Calculated properties

r²SCAN with a full core hole run on amorphous-phase InGaZnO4, O atom (neighbours Ga at 1.83 Å (which has 4 O), Zn at 1.95 Å (5 O), Zn at 1.98 Å (4 O)), defect-free melt-quenched model 8, after rearrangement to a lower-energy configuration, 1 eV broadening, energies calibrated against the measured peak of ZnO (remark: not checked against measurements; a learned potential made the glass) finished: peak cross-section of the O K-edge absorption (1st of 4 peaks) = 1.11 Mb, peak cross-section of the O K-edge absorption (2nd of 4 peaks) = 0.59 Mb, peak cross-section of the O K-edge absorption (3rd of 4 peaks) = 0.50 Mb, peak cross-section of the O K-edge absorption (4th of 4 peaks) = 0.36 Mb